Simulation summary

According to r2SCAN+rVV10, wurtzite GaP, 180° domain wall, (10$\bar{1}$0) wall plane (IDB* zigzag inversion domain boundary, +3% biaxial strain perpendicular to the c axis) (remark: this method missed its lab check) has an expansion across the wall of 9 pm.
At the r2SCAN+rVV10 level, wurtzite ZnS, 180° domain wall, (31$\bar{4}$0) wall plane (at +4% biaxial strain transverse to the polar axis, IDB* domain wall, kink-to-kink distance 3½ cells, step carried by the kinks already present) (remark: this method missed its lab check) shows an expansion across the wall of 9 pm.
At the r2SCAN+rVV10 level, wurtzite GaN, 180° domain wall, (21$\bar{3}$0) wall plane (at +4% biaxial strain transverse to the polar axis, IDB* domain wall, kink-to-kink distance 2½ cells, step carried by the kinks already present) (remark: this method missed its lab check) shows an expansion across the wall of 6 pm.
According to r2SCAN+rVV10, the 180° domain wall on (31-40) in wurtzite BN (an IDB* with a kink every 3½ cells, whose step moves those kinks) (remark: this method missed its lab check) has an expansion across the wall of 3 pm.
At the r2SCAN+rVV10 level, wurtzite CdS, 180° domain wall, (21$\bar{3}$0) wall plane (at -3% biaxial strain transverse to the polar axis, IDB* domain wall, kink-to-kink distance 2½ cells, step carried by the kinks already present) (remark: this method missed its lab check) shows an expansion across the wall of 14 pm.
At the r2SCAN+rVV10 level, wurtzite ZnO, 180° domain wall, (10$\bar{1}$0) wall plane (IDB* zigzag inversion domain boundary, +5% biaxial strain perpendicular to the c axis) (remark: this method missed its lab check) shows an expansion across the wall of 4 pm.
According to r2SCAN+rVV10, wurtzite MgTe, 180° domain wall, (31$\bar{4}$0) wall plane (at -3% biaxial strain transverse to the polar axis, IDB* domain wall, kink-to-kink distance 3½ cells, step carried by the kinks already present) (remark: this method missed its lab check) has an expansion across the wall of 9 pm.
According to r2SCAN+rVV10, wurtzite InN, 180° domain wall, (10$\bar{1}$0) wall plane (IDB* zigzag inversion domain boundary, -2% biaxial strain perpendicular to the c axis) (remark: this method missed its lab check; one structure has almost no gap) has an expansion across the wall of 6 pm.
According to r2SCAN+rVV10, wurtzite AgI, 180° domain wall, (11$\bar{2}$0) wall plane (inversion domain wall, armchair type) (remark: this method missed its lab check) has an expansion across the wall of -25 pm.
At the r2SCAN+rVV10 level, wurtzite CuBr, 180° domain wall, (11$\bar{2}$0) wall plane (inversion domain wall, armchair type) (remark: this method missed its lab check) shows an expansion across the wall of -15 pm.
At the r2SCAN+rVV10 level, wurtzite LiI, 180° domain wall, (10$\bar{1}$0) wall plane (zigzag domain wall with the IDB* atomic structure) (remark: this method missed its lab check) shows an expansion across the wall of 6 pm.
According to r2SCAN+rVV10, the 180° domain wall on (31-40) in wurtzite BeO (an IDB* with a kink every 3½ cells, whose step moves those kinks) (remark: this method missed its lab check) has an expansion across the wall of 2 pm.
According to r2SCAN+rVV10, the 180° domain wall on (21-30) in wurtzite AlP (an IDB* with a kink every 2½ cells, whose step moves those kinks) (remark: this method missed its lab check) has an expansion across the wall of 7 pm.
According to r2SCAN+rVV10, wurtzite AlN, 180° domain wall, (10$\bar{1}$0) wall plane (zigzag domain wall with the IDB* atomic structure) (remark: this method missed its lab check) has an expansion across the wall of 3 pm.
According to r2SCAN+rVV10, wurtzite SiC, 180° domain wall, (21$\bar{3}$0) wall plane (IDB*, kink density 1 per 2.5 cells, wall displacement via kink migration) (remark: this method missed its lab check) has an expansion across the wall of 3 pm.
According to r2SCAN+rVV10, wurtzite MgSe, 180° domain wall, (11$\bar{2}$0) wall plane (armchair inversion domain boundary, +3% biaxial strain perpendicular to the c axis) (remark: this method missed its lab check) has an expansion across the wall of 8 pm.